Calculated properties

Ga2SeS (Pmn21), Bi substituting for Se (site 1 of 2), 1 in 8
functional: rVV10
remark: doubtful
substitution energy: 2.12 eV